Calculated properties

Crystal	Symmetry	System	Theory	Remark	Activation energy of diffusion at a fixed vacancy concentration [eV]
hafnium nitride (HfN)	Fm-3m	Ru diffusion via vacancies, substitutional on the N site, paired with V_N	optB86b-vdW on r2SCAN geometries	the same calculation in r2SCAN missed its lab check	3.10
TiAl3	I4/mmm	Ag migration by the vacancy mechanism, on Al's site, paired with a vacancy of Al	RPBE on r2SCAN geometries	the same calculation in r2SCAN missed its lab check	0.79
ruthenium aluminide (RuAl)	Pm-3m	Sn diffusion via vacancies, substitutional on the Al site, paired with V_Al	optB86b-vdW on r2SCAN geometries	the same calculation in r2SCAN missed its lab check; a structure wasn't relaxed in its final electronic state; the vacancy wasn't relaxed in its final electronic state	2.82
dimolybdenum nitride (Mo2N)	I4_1/amd	Co diffusion via vacancies, substitutional on the Mo site, paired with V_Mo	optB86b-vdW on r2SCAN geometries	the same calculation in r2SCAN missed its lab check; the host's order may not be its lowest; the perfect host can distort, which makes this less sure; may not be converged with the cell's size; a lower path may be missing	2.43
NbN	P-6m2	Ru migration by the vacancy mechanism, on N's site, paired with a vacancy of N	RPBE on r2SCAN geometries	the same calculation in r2SCAN missed its lab check; may not be converged with the cell's size; a lower path may be missing	1.34
Nb4N3	I4/mmm	Al diffusion via vacancies, substitutional on the Nb site, paired with V_Nb	PBEsol on r2SCAN geometries	the same calculation in r2SCAN missed its lab check	3.26
scandium trialuminide (Al3Sc)	Pm-3m	Nb diffusion via vacancies, substitutional on the Al site, paired with V_Al	optB86b-vdW on r2SCAN geometries	the same calculation in r2SCAN missed its lab check; sensitive to the numerical settings	1.18
dititanium nitride (Ti2N)	P4_2/mnm	Pt diffusion via vacancies, substitutional on the Ti site, paired with V_Ti	RPBE on r2SCAN geometries	the same calculation in r2SCAN missed its lab check	1.50
nickel monosilicide (NiSi)	Pnma	Mo diffusion via vacancies, replacing nickel, paired with a nickel vacancy, b the shortest and c the longest axis	RPBE on r2SCAN geometries	the same calculation in r2SCAN missed its lab check	1.85
Ti5Si3	P63/mcm	W migration by the vacancy mechanism, on Ti's site, paired with a vacancy of Ti	RPBE on r2SCAN geometries	the same calculation in r2SCAN missed its lab check	2.86
nickel monoaluminide (NiAl)	Pm-3m	Ge diffusion via vacancies, substitutional on the Ni site, paired with V_Ni	r²SCAN	this method missed its lab check; an upper bound	2.58
TiC	Fm-3m	Ag migration by the vacancy mechanism, on Ti's site, paired with a vacancy of Ti	RPBE on r2SCAN geometries	the same calculation in r2SCAN missed its lab check; a lower path may be missing	3.19
tantalum carbide (TaC)	Fm-3m	W diffusion via vacancies, substitutional on the Ta site, paired with V_Ta	r²SCAN	this method missed its lab check	4.83
ditungsten carbide (W2C)	P-31m	Si diffusion via vacancies, substitutional on the W site, paired with V_W	optB86b-vdW on r2SCAN geometries	the same calculation in r2SCAN missed its lab check	1.78
tungsten disilicide (WSi2)	I4/mmm	Co diffusion via vacancies, substitutional on the Si site, paired with V_Si	RPBE on r2SCAN geometries	the same calculation in r2SCAN missed its lab check; may not be converged with the cell's size; the lone guest isn't fully relaxed	0.41
MoSi2	I4/mmm	Ta migration by the vacancy mechanism, on Mo's site, paired with a vacancy of Mo	RPBE on r2SCAN geometries	the same calculation in r2SCAN missed its lab check; may not be converged with the cell's size; a structure wasn't relaxed in its final electronic state; an upper bound	5.85